Task: estimate the LDA+U result for monoclinic Sc₂Ti₂S₇ (C2/m).
Answer: mh* (harmonic average over directions) 0.508 m_e

Q: What does PBEsol give for beta-LaSc₃B₄O₁₂ (R32) (-3% [11̄00] uniaxial strain)?
A: The mh* (harmonic average over directions) is 1.780 m_e, the strain energy per atom is 4.236 meV/atom and the longitudinal stress in uniaxial tension (+) or compression (−) is -4.338 GPa.

Q: What does PBEsol give for trigonal ScAl₃N₄ (P3m1) (at 4 GPa)?
A: The mh* (harmonic average over directions) is 1.296 m_e.

Q: What does LDA+U give for orthorhombic LiLaTi₂O₆ (Pmm2) (remark: doubtful)?
A: The mh* (harmonic average over directions) is 1.483 m_e.

Task: estimate the rev-vdW-DF2 result for monoclinic Sn₅Ge₃O₈ (Cm) (remark: doubtful: the cell's symmetry or starting geometry may have kept it from a lower structure).
Answer: mh* (harmonic average over directions) 1.107 m_e

Q: What does PBEsol give for tetragonal MgGa₂GeN₄ (I4̄) (remark: doubtful)?
A: The mh* (harmonic average over directions) is 0.481 m_e.

Task: estimate the LDA result for cubic YGe₂TaO₆ (Fm3̄m) (remark: doubtful).
Answer: mh* (harmonic average over directions) 1.675 m_e

Q: What does PBE give for orthorhombic GaNbO₄ (Cmmm)?
A: The mh* (harmonic average over directions) is 1.853 m_e.

Q: What does GLLB-SC give for hexagonal MoWS₄ (P6̄m2) (+0.8% equibiaxial strain in (0001))?
A: The mh* (harmonic average over directions) is 0.753 m_e.

Q: What does PBEsol give for monoclinic Na₅InS₄ (P2₁/m) (-0.75% equibiaxial strain in (010))?
A: The mh* (harmonic average over directions) is 0.629 m_e, the strain energy per atom is 0.397 meV/atom and the average in-plane stress (σxx + σyy)/2 (tensile > 0) is -0.265 GPa.

Task: estimate the r2SCAN+D3(BJ) result for rhombohedral PbCdSSe (R3m) (at 1 GPa).
Answer: mh* (harmonic average over directions) 0.438 m_e

Q: What does LDA give for rhombohedral Mg₂Zn₃O₅ (R3m) (at 4.5 GPa)?
A: The mh* (harmonic average over directions) is 0.847 m_e.

Task: estimate the revPBE result for monoclinic In₂Sc₃N₅ (C2/m).
Answer: mh* (harmonic average over directions) 0.511 m_e

Q: What does PBEsol give for cubic Na₃OCl (Pm3̄m) (+1% equibiaxial strain in (111))?
A: The mh* (harmonic average over directions) is 1.826 m_e, the strain energy per atom is 0.643 meV/atom and the average in-plane stress (σxx + σyy)/2 (tensile > 0) is 0.664 GPa.

Q: What does rVV10 give for rhombohedral MnSbS₃ (R3̄)?
A: The mh* (harmonic average over directions) is 1.037 m_e and the maximum local spin moment is 2.530 μ_B.

Task: estimate the LDA result for Cd2STe (P-4m2).
Answer: mh* (harmonic average over directions) 0.126 m_e

Q: What does revPBE give for trigonal CaGaGeH (P3m1) (-1% equibiaxial strain in (0001))?
A: The mh* (harmonic average over directions) is 0.112 m_e.

Task: estimate the r2SCAN result for orthorhombic GaAl₂BAs₄ (Pmm2).
Answer: mh* (harmonic average over directions) 0.221 m_e

Q: What does PBEsol give for GaAlN2 (P3m1) (+3% biaxial strain in the (0001) plane)?
A: The mh* (harmonic average over directions) is 0.565 m_e and the average in-plane stress (σxx + σyy)/2 (tensile > 0) is 11.85 GPa.

Task: estimate the vdW-DF2 result for tetragonal Ba₃TiO₅ (I4/mcm) (biaxially strained by +1% in the (110) plane, cell otherwise fixed) (remark: doubtful).
Answer: mh* (harmonic average over directions) 1.381 m_e

Q: What does PBEsol give for Zn2As2O7 (C2/m)?
A: The mh* (harmonic average over directions) is 1.821 m_e.

Task: estimate the PBEsol result for Cd5ZnS5Se (P31m).
Answer: mh* (harmonic average over directions) 0.317 m_e, Hill-averaged shear modulus GH 18.85 GPa, VRH-averaged elastic modulus E 51.30 GPa, elastic stiffness coefficient c11 87.13 GPa and elastic stiffness coefficient c12 50.95 GPa

Task: estimate the r2SCAN result for trigonal Ga₅InN₆ (P3m1).
Answer: mh* (harmonic average over directions) 0.602 m_e

Task: estimate the r2SCAN result for triclinic AsNbO₄ (P1̄).
Answer: mh* (harmonic average over directions) 1.985 m_e